Computed values

r2SCAN+rVV10 gives tetragonal Sn(110) deposited on Heusler Co2FeSi(100) an ideal work of separation of 3.12 J/m2, a shortest film–substrate distance of 2.51 Å and a contact potential Vc of 0.258 eV.

r2SCAN+rVV10 with HSE06 band edges predicts that the orthorhombic SiS2(010)/tetragonal SrHBr(001) interface has an Ev(SiS2) - Ev(SrHBr) of 0.0243 eV and an Ec(SiS2) - Ec(SrHBr) of -0.876 eV.

HSE06 + SOC gives the Ge/Zn0.875Mg0.125S0.375Se0.625 heterojunction grown on Ge(110) (remark: this method failed a lab check: barrier for electrons) an Ec(Zn0.875Mg0.125S0.375Se0.625) - Ec(Ge) of 0.0614 eV.

r2SCAN+rVV10 predicts that Pm-3m ScAl3(100) on I4/mcm Hf2Si(001) has an ideal work of separation of 3.98 J/m2, a shortest film–substrate distance of 2.84 Å and a contact potential Vc of 0.142 eV.

r2SCAN+rVV10 with HSE06 band edges predicts that Au(111)/B-type pentoxide-structured Nb2O5(111) has a Schottky barrier Φn of 0.930 eV.

r2SCAN+rVV10 predicts that monoclinic MoO2(010) deposited on cubic VN(100) has an ideal work of separation of 1.13 J/m2, a shortest film–substrate distance of 1.86 Å and a contact potential Vc of 2.35 eV.

r²SCAN predicts that Sc3YO6 (space group Ia-3) has a r2SCAN high-frequency relative permittivity of 4.15.

r2SCAN+rVV10 with HSE06 band edges predicts that monolayer ZrS2 on Pt3Sn(111) (remark: this method failed a lab check: a barrier's change between two contacts, against spectra) has a Schottky barrier Φn of 0.475 eV and a Schottky barrier Φp of 1.51 eV.

r2SCAN+rVV10 predicts that Pm-3m TiTc(110) on Fm-3m MgO(100) has a shortest film–substrate distance of 2.20 Å and a potential step due to the interface dipole of 2.12 eV.

a dielectric-dependent hybrid + SOC gives the LaAlxSc1−xO3 (x = 0.5)/Ba0.5Sr0.5Ti0.25Ge0.75O3 heterojunction grown on LaGaO3(001) an Ev(LaAl0.5Sc0.5O3) - Ev(Ba0.5Sr0.5Ti0.25Ge0.75O3) of 0.0206 eV, a theoretical bandgap of LaAl0.5Sc0.5O3 of 6.49 eV and a theoretical bandgap of Ba0.5Sr0.5Ti0.25Ge0.75O3 of 3.78 eV.

r2SCAN+rVV10 with HSE06 band edges predicts that the hexagonal MoS2(0001)/wurtzite-stannite Cu2MgSiSe4(010) interface has an Ev(MoS2) - Ev(Cu2MgSiSe4) of 0.101 eV and an Ec(MoS2) - Ec(Cu2MgSiSe4) of -0.569 eV.

r2SCAN+rVV10 with HSE06 band edges gives F-43m BN(110) on Ia-3 Tm2O3(110) (remark: 4f levels left out) an Ev(BN) - Ev(Tm2O3) of 1.21 eV and an Ec(BN) - Ec(Tm2O3) of 1.36 eV.

r2SCAN+rVV10 gives hexagonal LaZn5(0001) deposited on hexagonal Cd(0001) an ideal work of separation of 1.71 J/m2, a shortest film–substrate distance of 2.71 Å and a contact potential Vc of 0.900 eV.

r2SCAN+rVV10 with HSE06 band edges gives the cubic InP(110)/PbFCl-type LaSF(101) interface, fit 4 an Ev(InP) - Ev(LaSF) of 1.25 eV and an Ec(InP) - Ec(LaSF) of 0.275 eV.

r2SCAN+rVV10 gives orthorhombic As2O5(100) deposited on tetragonal La2O2Te(103) an ideal work of separation of 1.49 J/m2, a shortest film–substrate distance of 2.38 Å and a potential step due to the interface dipole of 2.43 eV.

r²SCAN predicts that CoHf/ZrO2 (remark: a learned potential made the glass) has a metal work function after separation from the dielectric of 3.66 eV and an unrelaxed work of separation of 3.41 J/m2.

HSE06 + SOC gives In0.75Al0.25As/In0.25Al0.75As on InP(001) an Ec(In0.25Al0.75As) - Ec(In0.75Al0.25As) of 0.629 eV, an Ev(In0.75Al0.25As) - Ev(In0.25Al0.75As) of 0.246 eV, a theoretical bandgap of In0.75Al0.25As of 0.878 eV and a theoretical bandgap of In0.25Al0.75As of 1.75 eV.

r2SCAN+rVV10 gives cubic SrS(100) deposited on cubic CdSe(110), fit 3 an ideal work of separation of 0.357 J/m2, a shortest film–substrate distance of 2.69 Å and a potential step due to the interface dipole of -0.998 eV.

r²SCAN predicts that NiPr3Te (space group Cmcm) has a density of 6.43 g/cm³, a signed distance to the hull of all other phases (positive above) of 130 meV atom⁻¹ and a total density of states (TDOS) at EF of 0.69 per eV per atom.

r2SCAN+rVV10 gives hexagonal WB2(0001) deposited on orthorhombic Sr3Sn2O7(001) a shortest film–substrate distance of 2.09 Å and a potential step due to the interface dipole of 1.33 eV.

r2SCAN+rVV10 with HSE06 band edges gives the hexagonal MoTe2(0001)/orthorhombic CaCl2(010) interface an Ev(MoTe2) - Ev(CaCl2) of 3.38 eV and an Ec(MoTe2) - Ec(CaCl2) of -2.46 eV.

r2SCAN+rVV10 with HSE06 band edges gives monolayer HfSe2 on ZrSiSe (remark: this method failed a lab check: a barrier's change between two contacts, against spectra) a Schottky barrier Φn of 0.303 eV and a Schottky barrier Φp of 0.833 eV.

derived from HSE06 and from an estimate of the branch point (r2SCAN+rVV10) predicts that SrGeSe2 (space group Pmc2_1) has an EBP − E_CBM (shifted) of -0.334 eV.

r2SCAN with hybrid band edges predicts that amorphous Be0.7Si0.3O1.3 on GaN (remark: a learned potential made the glass; this method failed a lab check: barrier for electrons) has a conduction band offset (Be0.7Si0.3O1.3 relative to GaN) of 3.74 eV.

HSE06 + SOC predicts that In0.75Al0.25P0.9375Sb0.0625/CdS on In0.75Al0.25P0.9375Sb0.0625(110) has an Ev(In0.75Al0.25P0.9375Sb0.0625) - Ev(CdS) of 0.987 eV, a theoretical bandgap of In0.75Al0.25P0.9375Sb0.0625 of 1.64 eV and a theoretical bandgap of CdS of 2.10 eV.

r2SCAN+rVV10 predicts that Fm-3m Au(111) on Pnma Ca2SiO4(010) has a shortest film–substrate distance of 2.26 Å and a potential step due to the interface dipole of 1.50 eV.

r2SCAN+rVV10 predicts that hexagonal Pm(0001) deposited on tetragonal Pr2O2Te(101), fit 2 has a shortest film–substrate distance of 2.29 Å and a potential step due to the interface dipole of 2.11 eV.

dielectric-dependent PBE0 gives Sc0.8Zn0.2O1.4 on a 4H-SiC substrate (remark: a learned potential made the glass) a theoretical energy gap of the insulator of 5.46 eV.

r2SCAN+rVV10 predicts that fcc Ag(111) deposited on hexagonal Co(0001) has an ideal work of separation of 2.73 J/m2, a shortest film–substrate distance of 2.54 Å and a contact potential Vc of -0.551 eV.

r2SCAN+rVV10 with HSE06 band edges predicts that monoclinic SrSiO3(10-1) contacted by hexagonal TaS2(0001) (remark: this method failed a lab check: a barrier's change between two metals on one substrate) has a Schottky barrier Φn of 3.63 eV and a Schottky barrier Φp of 2.82 eV.

r2SCAN+rVV10 predicts that fcc Rh(100) deposited on α-B6O(01-12), fit 2 (remark: this method failed a lab check: work of separation) has an ideal work of separation of 3.72 J/m2.

r2SCAN+rVV10 predicts that P4/nmm BaZrN2(001) on P42/nmc HfO2(001) has an ideal work of separation of 0.532 J/m2, a shortest film–substrate distance of 2.85 Å and a potential step due to the interface dipole of -1.82 eV.